Calculated properties

1. Hf₂Sn [No. 139], (001) surface plane, 14.4 Å film: r2SCAN density of states within about 0.2 eV of the Fermi level 1.103 states/eV per atom
2. InSn₃Bi [No. 11], (010) surface plane, 8.0 Å film: HISS+SOC (remark: doubtful: the cells may differ in a second way, such as a distortion that only some of them made, so their differences needn't come from the stated change) work function 4.23 eV